Computed values

compound  symmetry  functional  remark  energy of mixing from Y2In2AlN5 and Y2In2GaN5 in the R-3m structure [meV/atom]
Y4In4AlGaN10  P2/m  HSEsol  doubtful: it includes the strain energy of another functional's geometry  0.041